Calculated properties

amorphous gallium zinc oxide with an atomic Ga:Zn ratio of 1:1, O atom (bonded to 2 Ga and 2 Zn; 3.33 Å from the defect) at an O vacancy holding two H (charge +2; as one H on metal and a hydroxyl; the missing O was bonded to 2 Ga and 1 Zn; nearest metals Ga at 1.9 Å, Ga at 1.9 Å, Ga at 3.5 Å, Zn at 3.8 Å and Ga at 3.8 Å) by DFT (r2SCAN) (remark: such values missed their lab check; a learned potential made the glass; includes a lasting rearrangement of the glass) → quadrupole coupling C_Q of ¹⁷O -3.95 MHz, field-gradient asymmetry η 0.66
β-Si$_3$N$_4$(0001) with surface group densities of 6.0 nm⁻² for NH$_2$ and 6.0 nm⁻² for NH, etch step (*N)2(*NH)Si(SH) + HF(g) + H2O(g) → (*N)2SiF(SH) + *NH2 + H2O(g) (HF breaking the Si-N back bond (to *NH), with H2O as the proton's relay), 1.50 nm² cell by r²SCAN+rVV10 (remark: not checked against measurements; other bonds change too) → reaction energy (from the separated reactants to the separated products, at the best site found) 1.20 eV
RuO$_2$ (P4$_2$/mnm), one N atom captured by the O monovacancy by RPBE on rescaled r²SCAN geometries (remark: not checked against measurements; run without spin, though r2SCAN would give the crystal moments) → log10 of the vacancies per host atom needed to trap half of the N (100 °C) -68.0, log10 of the vacancies per host atom needed to trap half of the N (400 °C) -37.5, log10 of the vacancies per host atom needed to trap half of the N (800 °C) -23.4
thermal ALD of ZrSi2 on Si-terminated ZrSi2(021) (axes c < a < b) from Zr(CH3O)(MeCp)2(CH3), then Si3H8, doses: 10 Pa for 2 s then 100 Pa for 10 s, with 5 s purges by a mean-field microkinetic model on rev-vdW-DF2 (worse than guessing on published processes) (remark: this model missed its lab check; the model has no sink for the precursor's carbon, so any that stays limits growth; no growth of ZrSi2, with solid SiC favoured; that may be false, as this functional puts deposition too far uphill) → net Si growth per cycle (100 °C) 0.00 atoms/nm², net Zr growth per cycle (100 °C) 0.00 atoms/nm², net Si growth per cycle (200 °C) 0.00 atoms/nm², net Zr growth per cycle (200 °C) 0.00 atoms/nm², net Si growth per cycle (300 °C) 0.00 atoms/nm², net Zr growth per cycle (300 °C) 0.00 atoms/nm²